DFT results

## orthorhombic intermetallic Y2Ir2Co (Immm), under 10 GPa pressure
BLYP results
N(E) within ~0.2 eV of EF: 0.992 states/eV per atom
spin polarization near EF: -43.88 %
highest spin moment of any atom: 0.900 Bohr magnetons